DFT results

formula, space group, theory, universal anisotropy index
orthorhombic Y₆AuTe₂, Pnma, r2SCAN+rVV10, 0.48
PdCrIrO6, P-31c, DFT-r2SCAN, 0.55
cubic AgPtO₃, Fd-3m, DFT-r2SCAN, 0.30
hexagonal Zr₃RuAl₃Si₂, P-62m, DFT-r2SCAN, 0.24
cubic Co₂CrSi, Fm-3m, DFT-r2SCAN, 1.7
monoclinic SrAu₃Sn₂, C2/m, DFT-r2SCAN, 1.6
orthorhombic V₁₂Si₃As, Pmmm, DFT-r2SCAN, 0.06
tetragonal La₂MgIr₄Sn₃, P-4m2, DFT-r2SCAN, 0.33
tetragonal CaAu₂InAl, P4/nmm, DFT-r2SCAN, 0.67
tetragonal Zr₂MnPt, P4/mmm, DFT-r2SCAN, 0.19
cubic Cu₃Ni₄ZrO₁₂, Im-3, r2SCAN+U, 0.03
tetragonal Ba₅GaSi₂, I4/mcm, DFT-r2SCAN, 0.43